DFT results

Phosphorus on an iridium site at a coherent twin boundary (CTB) on (111) in iridium in No. 225 was studied in r2SCAN meta-GGA, where its Bader charge of P at the site nearest the fault plane equals 0.16 e, its d_NN(P), site closest to fault plane equals 2.381 Å, its Bader charge of P far from the fault equals 0.17 e, its nearest-neighbor distance of P far from the fault equals 2.432 Å and its relaxation volume Ω_rel in the bulk-like region distant from the fault equals 0.0 Å^3. Within r2SCAN meta-GGA, a defect pair of a P-for-C substitution and a P-for-Si substitution in 4H-silicon carbide (4H polytype, charge 0, on the C site with 4 Si at 1.88 to 1.90 Å and the Si site with 4 C at 1.88 to 1.89 Å, atom: P with 3 C at 1.81 to 1.82 Å, 1 P at 2.40 Å and 3 Si at 2.54 to 2.55 Å, part of the defect) is found to have a ground-state Bader charge of P of 1.37 e. Within r2SCAN meta-GGA, a P-on-In antisite in zinc-blende indium phosphide (q = +2) is found to have a q_Bader(P) for one atom 0.0 Å from the defect center of 0.09 e, a P Bader charge averaged over 4 atoms located 2.2 Å from the center of the defect of -0.54 e and an In Bader charge averaged over 11 atoms located 4.1 Å from the center of the defect of 0.82 e. Within r²SCAN on r²SCAN+rVV10 geometries, a P atom (in Cl2P; bonded to 2 Cl, and to Si of the surface) of reacted PCl3 (split into Cl2P (on Si) and Cl (on Si)) on silicon (100) surface in the 2×1 reconstruction with one hydrogen atom bonded to each dimer atom (surface coverage 0.85 nm⁻²) (remark: other products may be lower) is found to have a Bader charge on P in the ground state of 0.57 e.